Crystal; Space group; Case; Method; Remark; Result
a-In-Zn-O (cation ratio In:Zn = 5:1); -; "O atom (neighbours Zn at 1.96 Å (which has 4 O), In at 2.11 Å (5 O), In at 2.20 Å (4 O), In at 2.27 Å (6 O); 2.42 Å from the defect) at an O vacancy with one H 2.6 Å away (charge 0; as H on metal; the missing O was bonded to 3 In; the metals nearest to the vacant site are In at 2.0 Å, In at 2.1 Å, In at 2.3 Å, Zn at 3.3 Å and Zn at 3.3 Å)"; LAK on r²SCAN geometries; "not checked against measurements; a learned potential made the glass; it may ionize in a larger cell; this form is never the stable one in HSE06"; "¹⁷O Fermi contact term -98.0 MHz; ¹⁷O hyperfine coupling A_xx (smallest-magnitude principal value) -85.0 MHz; intermediate-magnitude principal value of the ¹⁷O hyperfine tensor -85.0 MHz; ¹⁷O hyperfine coupling A_zz (largest-magnitude principal value) -125 MHz"
pristine p(2×2)-reconstructed Ge(100) with buckled dimers; -; C atom (bonded to H and 2 C, and to Ge of the surface) of intact adsorbed RuCp2, at a coverage of 0.78/nm²; PBEsol ΔSCF on r²SCAN+rVV10 geometries; "not checked against measurements; partly dissociated, with a bond stretched by over 18%"; core-level C 1s binding-energy shift (relative to C bonded to H, 2 C and Ru in gaseous RuCp2) -1.16 eV
amorphous In-Ga-Zn oxide (In:Ga:Zn = 2:1:2); -; "In atom (bonded to 5 O; 3.68 Å from the defect) at an O vacancy holding one H (charge -1; as H on metal; the missing O was bonded to 2 In and 1 Ga; nearest metals Ga at 1.6 Å, In at 1.6 Å, In at 2.8 Å, Ga at 3.2 Å and Zn at 3.5 Å)"; r²SCAN; "not checked against measurements; a learned potential made the glass; it may ionize in a larger cell; metals trap two of the electrons, and in HSE06 such forms are almost never as stable as charge +1; without the cell's charged background, about 0.2 eV higher per unit of positive charge; with the core hole its sign may differ"; "initial-state chemical shift of the In 1s binding energy from its mean in the defect-free film 0.03 eV; initial-state In 1s core-level binding energy shift relative to the same atom in the defect-free structure -0.13 eV"
Ir; Fm-3m; Ti-H pair (Ti on Ir's site and interstitial H), 108-site supercell, 4.30 Å apart, sharing 1 host neighbour, H beside 6 Ir; r²SCAN; -; shortest hydrogen-iridium distance 1.95 angstrom
reaction H3PO4 + GeF2(OH)(OSiH3) → P(O)(OH)2(OGeF2(OH)) + SiH3(OH) in aqueous solution; -; un-ionized molecules at 1 M in pure water, without explicit solvation; DLPNO-CCSD(T)/CBS//B3LYP-D4 plus ωB97M-V/SMD solvation; checked against only a few measurements; Gibbs free energy of reaction at 25 °C 16.9 kJ/mol
hydroxylated monoclinic HfO2(-111), with 2.3 terminal OH and 2.3 bridging OH per nm²; -; "C atom (in C8H10O2Ru; bonded to 2 H, C and Ru; one of 2 alike) of the adsorbed product of the step Ru(dmbd)(CO)3 → Ru(dmbd)(CO)2* + CO (dmbd = 2,3-dimethylbutadiene), coverage 0.76 per nm²"; PBEsol ΔSCF on r²SCAN+rVV10 geometries; "its lab check passed, but had no case like this; the product may have lower forms"; C 1s core ionization energy (relative to the vacuum level of the surface with no adsorbate, calibrated using one experimental peak) 288.72 eV
niobium diboride; P6/mmm; V_Nb–Cl complex, Cl coordinated by 10 B and 2 Nb; r²SCAN; the real crystal is probably full of vacancies, unlike this ideal one; "shortest chlorine-boron distance 2.21 angstrom; shortest chlorine-niobium distance 2.46 angstrom; distance from Cl to the nearest ideal Nb lattice site (vacant) 0.74 angstrom"
bare TiN (100) substrate; -; "C atom (bonded to 3 H and O; one of 3 alike) of intact adsorbed Si(nPr)(OMe)3, at a coverage of 0.56/nm²"; PBEsol ΔSCF on r²SCAN+rVV10 geometries; "its lab check passed, but had no case like this; the hole is probably overscreened in this small cell"; C 1s core-level binding energy relative to E_F (calibrated against one experimental peak) 287.34 eV
monoclinic zirconia; -; (La_Zr–Si_Zr) defect complex, most stable geometry for each charge state; DD-r²SCAN; not checked against measurements; "algebraically smallest eigenvalue of P_ij, the elastic dipole tensor, in the -1 charge state with E_F at the valence-band edge (positive if the crystal expands) -0.3 eV; second-largest principal value of the elastic dipole tensor P_ij at q = -1 with the Fermi level at the valence band edge (positive sign for expansion) 19.1 eV; P_max(q = -1, E_F = E_VBM), largest eigenvalue of the elastic dipole tensor (positive = expansion) 22.2 eV"
aqueous [Hg(C2H3N3)2(H2O)3]²⁺; -; "distorted square pyramidal, singlet, ligand bound by 2 ring N, protonated at ring N ×2; ligand, in any protonation state: 1,2,4-triazole"; ωB97M-V/SMD//B3LYP-D4 with no outer waters; a structure keeps a stray imaginary mode; "Hg IAO atomic charge 1.42 e; mean intrinsic atomic orbital charge per 1,2,4-triazole ligand 0.27 e; mean IAO partial charge on the H₂O ligands 0.01 e; IAO charge on the most positive H 0.424 e"
gaseous IrS2; -; name: iridium disulfide; r²SCAN-D4//ωB97X-D3(BJ); "not checked against measurements; this method's vertical and adiabatic electronic energies are in an impossible order, so at least one is poor"; vertical ionisation energy (VIE) 8.93 eV
gaseous Zn(SMe); -; name: (methanethiolato)zinc; binary-encounter-Bethe (BEB) theory on G0W0 levels//ωB97X-D3(BJ); not checked against measurements; "⟨σ_ion v⟩ for Maxwellian electrons at kT_e = 2 eV 7.6e-16 m³/s; ⟨σ_ion v⟩ for Maxwellian electrons at kT_e = 3 eV 4.5e-15 m³/s; ⟨σ_ion v⟩ for Maxwellian electrons at kT_e = 5 eV 2.2e-14 m³/s; ⟨σ_ion v⟩ for Maxwellian electrons at kT_e = 10 eV 9.3e-14 m³/s"
aluminum nitride; -; (Be_Al–Zr_Al) defect complex, charge +1, spin 1/2, about C1 symmetry, nucleus: N with 4 Al at 1.89 to 1.90 Å, 2.87 Å from the atom with the most spin; HSE; -; "principal component of A(¹⁴N) with the smallest absolute value 1.18 MHz; intermediate-magnitude principal value of the ¹⁴N hyperfine tensor 1.22 MHz; principal ¹⁴N hyperfine coupling constant of largest magnitude 9.05 MHz; core-polarization contribution to the ¹⁴N isotropic hyperfine coupling constant -2.45 MHz"
gaseous BCl3(py); -; name: trichloro(pyridine)boron; binary-encounter-Bethe (BEB) theory on Hartree-Fock orbitals with an ωB97M-V threshold; this method missed its lab check; maximum total electron-impact ionization cross section 22.4 Å²
alpha-beryllium oxide; -; H_i defect, total magnetic moment 0 μB for q = +1 and 1 μB for q = 0, metastable configuration at q = +1; HISS; "one charge is never the lowest (negative U); one vibration describes it poorly; the carrier changes its orbital on the way; from an extrapolated curve; such barriers missed their lab check, and real ones can be far lower"; classical activation energy for electron capture at charge +1, from the CC diagram 0.01 eV
amorphous phase of In-Ga-Zn-O with 2:1:3 cation stoichiometry; -; O atom (bonded to 1 In, 1 Ga and 1 Zn at 1.81 to 2.16 Å), defect-free quenched configuration #5; r²SCAN with semicore states; "such values missed their lab check; a learned potential made the glass"; ¹⁷O QCC (C_Q) 4.13 MHz
adsorbate-free Mo (110) facet; -; Si atom (bonded to 3 H and N, and to 2 Mo of the surface) of intact adsorbed SiH3(NMe2), at a coverage of 0.89/nm²; r²SCAN on r²SCAN+rVV10 geometries; at best metastable, as a reacted form is lower; "ground-state QTAIM charge of Si 1.83 e; q_Bader(Si) with the core hole (hole charge included) 0.92 e; screening electrons gained by the adsorbate with the core hole (Bader count, which overstates charge transfer) 0.96"
bare Co(0001); -; "C atom (bonded to O and Co, and to 3 Co of the surface; one of 2 alike) of intact adsorbed CoCp(CO)2, coverage 1.19 per nm²"; r²SCAN ΔSCF on r²SCAN+rVV10 geometries; not checked against measurements; "C 1s binding energy shift vs. C bound to O and Co in gaseous CpCo(CO)2 (adsorbate-free surface's work function added) -2.43 eV; initial-state part of the C 1s shift (relative to C bonded to O and Co in gaseous CoCp(CO)2, after adding the adsorbate-free surface's work function) 0.82 eV; final-state (screening) part of the C 1s shift (relative to C bonded to O and Co in gaseous CoCp(CO)2, after adding the adsorbate-free surface's work function) -3.25 eV"
indium phosphide; F-43m; Ti substituting for In at the In core of a 90° Shockley partial, Burgers vector 1/6⟨112⟩, line along ⟨110⟩, glide plane (111), core structure: glide set, with the double-period reconstruction, one defect per 16.7 Å of line; dielectric-dependent r²SCAN hybrid on r²SCAN geometries; "the same calculation in r2SCAN missed its lab check in Si; includes the potential of a charged line, which depends on the cell"; E_b to the dislocation, attraction positive, E_F − E_VBM = 64% of E_g, q = +1 at the core and 0 in the bulk 0.39 eV
amorphous In-Ga-Zn oxide (In:Ga:Zn = 1:2:1); -; O atom (bonded to 2 Ga and 1 Zn at 1.83 to 1.97 Å), defect-free, quenched sample 5; LAK on r²SCAN geometries; "such values missed their lab check; a learned potential made the glass"; ¹⁷O QCC (C_Q) 5.16 MHz
4H-silicon carbide; -; (Sc_Si–H_i) defect complex, 4H polytype, charge 0, on the Si site with 4 C at 1.88 to 1.89 Å, atom: Sc with 4 C at 2.10 to 2.16 Å, part of the defect; PBEsol ΔSCF on r²SCAN geometries; such values missed their lab check, which had only other elements; Sc 2p binding energy minus that of scandium substituting for silicon in charge state -1 1.00 eV
amorphous InGaZnO4 with 6.9 OH/nm²; -; "band of the W-F stretch of F bonded to W (mixed with the bend of OH bonded to two Zn; the lower in wavenumber of 2 such; one mode per cell) at the reacting site before the step O-H* + O-WF5* → (O)2WF4* + HF (earlier: WF6 binds at O-H and loses F as HF), simulation cell of 1.2 nm²"; r²SCAN+rVV10; "such values missed their lab check in r2SCAN+rVV10; one small patch, and a learned potential made the glass"; harmonic frequency ω 609 1/cm
β-Ga2O3; C2/m; Pb on Ga's site, octahedral Ga site, charge +1, no free-carrier scattering, 1e20 defects/cm³, averaged over directions; r²SCAN + T-matrix and Boltzmann transport; "this method missed its lab check on dopants that give free carriers; the defect's scattering is probably a little low"; "200 K lattice thermal conductivity 20.9 W/mK; 400 K lattice thermal conductivity 10.7 W/mK; 600 K lattice thermal conductivity 7.38 W/mK"
a single Re adatom on monolayer 1T-HfS2; -; unreacted with the surface; HSE06+D3(BJ)//r²SCAN+rVV10; the same calculation in r2SCAN+rVV10 missed its lab check; E_b = E_slab + E_atom − E_slab+atom 3.55 eV
subsurface interstitial O under the Al-terminated RuAl(100) surface; -; the most weakly bound atom of an adsorbed layer of 5.6 O atoms/nm² (4 per cell), with the others left on the surface, most stable site up to 2.15 Å deep; RPBE on rescaled rev-vdW-DF2 geometries; "the same calculation in rev-vdW-DF2 missed its lab check on pure metals; metastable, as a structure with another adatom moved lies lower"; energy with respect to surface-adsorbed O 2.92 eV
an N dangling bond (backed by three Ga) near the interface of Al2O3 on Al0.25Ga0.75N(0001); -; 1.0 Å into the Al0.25Ga0.75N from interface 2, the N face, (000-1), of Al0.25Ga0.75N against Al2O3, total charge 0, reaction: N-H → bare N + H on a nearby anion; r²SCAN + harmonic transition-state theory; "one path at one site in one model; only H's modes are counted; no tunnelling; not checked against measurements"; "KIE (k_H/k_D) of the forward reaction at 125 °C 4.0; KIE (k_H/k_D) of the forward reaction at 400 °C 2.4"
α-cristobalite SiO2(101) with 4.9 single Si-OH groups per nm²; -; "reaction O-GaEt2* + O3 → O-GaEt(OOOEt)* (oxidant's insertion; following O-H* + GaEt3 → O-GaEt2* + C2H6; the grafted Ga is bonded to one O and one OH of the surface), surface supercell of 1.63 nm²"; HSE06-D3(BJ)//r²SCAN+rVV10; not checked against measurements; "reaction energy from separated reactants to product -3.21 eV; energy of reaction from isolated reactants to product, at the best site identified -3.39 eV"
Zr substituting for Hf at the 180° domain wall on (110) in ferroelectric orthorhombic (Pca2_1) HfO2; -; tetragonal mode flipped across the wall, polar layers aligned, charge state 0, fractional position (0, 0, 0) in the non-polar parent cell, 1 defect per 73 Å² of wall; r²SCAN+rVV10; not checked against measurements; "defect–domain-wall binding energy (positive = attractive) 0.001 eV; absolute energy difference between the two domains 0.001 eV"
Rh; Fm-3m; (3 3 -1) surface, unreconstructed, vicinal to (110); LDA on rescaled PBEsol geometries; not checked against measurements; work function 5.11 eV
gallium arsenide; -; Rh_Ga defect, total spin moment of 2 μB in the 0 charge state and 3 μB in the -1 charge state; DD-r²SCAN; the spin is unsure; "mass-weighted structural difference ΔQ = (Σ m_i ΔR_i²)^½ between charge states 0 and -1 2.27 amu^½ Å; maximum ionic displacement between the 0 and -1 charge states 0.09 angstrom"
otherwise uncovered Si(001)-2×1 surface, one Ge atom buried just below the reacting site; -; "reaction SiH2Cl* → SiHCl* + H* (decomposition of an adsorbed fragment; the group's H moves to a surface Si atom that is three or more bonds from its site, and its Si atom bonds to a surface Si atom that is two bonds from its site) at the two atoms of one dimer (Si-SiH2Cl and Si-Cl), surface supercell of 2.36 nm²"; RPBE//r²SCAN+rVV10; "not checked against measurements; a bare dimer is flat rather than buckled in some state; the reference surface relaxed to a lower form"; "reaction energy, E(products) − E(reactants) -0.32 eV; E_rxn to the product, at the best site located -0.86 eV"
bare CoSi2(111), ending in a Si-Co-Si trilayer; -; ordered monolayer of the thiol C6H6S (R-SH → RS* + ½ H2, R = phenyl), 3.28 molecules per nm², 2 per cell; optB88-vdW on rev-vdW-DF2 geometries; not checked against measurements; monolayer formation energy per molecule from the uncoated substrate and the vapor (negative values favorable) -1.64 eV